DFT results

Compound, Space group, System, Functional, Remark, Result
Sr2ZnP2, No. 72, phosphorus vacancy, r2SCAN+rVV10 with HSE06 band edges, further charges may be stable, unpaired electrons (charge +2) 1; unpaired electrons (charge +1) 0.00
HfNbP, Pnma, -, r2SCAN, -, nearest neighbours (Nb–P) 2.53 Å; nearest neighbours (Hf–P) 2.69 Å
Pd2AuF6, C2/m, -, r2SCAN+rVV10, -, energy above hull 150 meV/atom; cohesive energy 3.19 eV/atom; density 6.32 g/cm³; formation energy with spin-orbit coupling -1.188 eV/atom
Mo3Ge0.75Ga0.25, Pm-3n, random alloy, r2SCAN, -, mean nearest neighbour distances (Mo–Ge) 2.76 Å; mean nearest neighbour distances (Mo–Ga) 2.76 Å
CuGa2O(SeO3)3, No. 53, "(001) facet, O-terminated, with Se beneath, from the bulk band edges", r2SCAN, -, electron affinity 4.9 eV
Sr(Rh0.75Ir0.25)2, No. 227, configurationally random alloy, r2SCAN, -, formation energy -0.3 eV/atom
AlTaO4, Pbcn, Mg on Al's site, r2SCAN with HSE06 band edges, -, unpaired electrons (charge +1) 0.00; unpaired electrons (charge 0) 1; unpaired electrons (charge -1) 0.00
MnP-type NiSi, Pnma, "(100) surface, ending in Si over 2 Ni", r2SCAN, -, outer atoms move out from slab middle (Si) -0.11 Å